First-principles data

Calculations on the (010) surface of Ba2Pd5In4 (space group Fmmm) (ending in 2 In over 4 Pd and, on the other side, ending in Ba2Pd over 2 In) with r2SCAN meta-GGA yield a mean surface energy of 0.81 J/m² and a mean tensile surface stress averaged over directions of 0.8 N/m. With r2SCAN meta-GGA, we obtain for Ta<sub>4</sub>Mn<sub>3</sub>Fe(001) surface (space group #47) (outermost layer TaFe, subsurface TaMn and, on the other side, outermost layer TaMn, subsurface TaMn and TaMn) a mean surface energy of 2.76 J/m² and a mean tensile surface stress averaged over directions of 2.9 N/m. With r2SCAN+rVV10, we obtain for MgCd<sub>2</sub>Se<sub>2</sub>S(110) surface (space group #36) (outermost layer CdSe, subsurface CdSe and, on the other side, outermost layer MgCdSeS, subsurface MgCdSeS) a mean surface energy of 0.51 J/m² and a mean tensile surface stress averaged over directions of 0.3 N/m. With r2SCAN+rVV10, we obtain for ordered ZnTe<sub>0.25</sub>Se<sub>0.75</sub>(10-116) surface (space group #160) (outermost layer Zn<sub>4</sub>TeSe<sub>3</sub>, subsurface Zn<sub>4</sub>TeSe<sub>3</sub>) a mean surface energy of 0.49 J/m² and a mean tensile surface stress averaged over directions of 0.4 N/m. Calculations on ScCo<sub>2</sub>Si<sub>2</sub>(001) surface (space group #139) (outermost layer Sc, subsurface Si and, on the other side, outermost layer Si, subsurface 2 Co) with r2SCAN meta-GGA yield a mean surface energy of 1.87 J/m² and a mean tensile surface stress averaged over directions of -0.4 N/m. With r2SCAN meta-GGA, we obtain for V<sub>2</sub>Ru<sub>3</sub>Zn(001) surface (space group #123) (outermost layer Ru, subsurface V and, on the other side, outermost layer Zn, subsurface Ru) a mean surface energy of 2.07 J/m² and a mean tensile surface stress averaged over directions of 1.9 N/m. Calculations on Sr<sub>2</sub>Zn<sub>4</sub>AlSi<sub>3</sub>(001) surface (space group #115) (outermost layer half a layer of Sr, subsurface Si and, on the other side, outermost layer half a layer of Sr, subsurface Zn) with r2SCAN meta-GGA yield a mean surface energy of 1.30 J/m² and a mean tensile surface stress averaged over directions of 1.2 N/m. Calculations on barium zincate(10-10) surface (space group #152) (outermost layer ZnO, subsurface ZnO and, on the other side, outermost layer Ba, subsurface O) with r2SCAN meta-GGA yield a mean surface energy of 0.97 J/m², a filled surface states above valence top of 0.19 eV, an empty surface states below conduction bottom of 0.35 eV and a mean tensile surface stress averaged over directions of 0.4 N/m.